Computed values

formula	system	theory	remark	result
surface-fluorinated monoclinic HfO2(-111) (F areal density 18.3 nm⁻²)	one impact of a neutral 5 eV F atom, normal incidence at 0 K, aimed 0.1 Å off the highest Hf, the path missing an F 1.8 Å above the top by 0.54 Å and a top-level Hf by 0.10 Å, when the force on the projectile is largest	r2SCAN molecular dynamics	the total energy wasn't well conserved; one trajectory, not a mean	projectile's kinetic energy 1.99 eV
initially bare Cu(111), after adding 9.1 Cl per nm²	one impact of a neutral 35 eV Ar atom, incident along the normal, on a line that passes 0.84 Å from Cl 1.6 Å above the top and 0.17 Å from Cu 0.4 Å below the top, slab at 0 K, depths below the host's highest atom, negative above it	r2SCAN molecular dynamics	one trajectory, not a mean	projectile kinetic energy E_k at time 38.1 fs 11.63 eV; projectile kinetic energy E_k at time 56.4 fs 7.70 eV; projectile kinetic energy E_k at time 94.1 fs 4.13 eV; projectile kinetic energy E_k at time 138 fs 4.37 eV; projectile kinetic energy E_k at time 166.2 fs 4.42 eV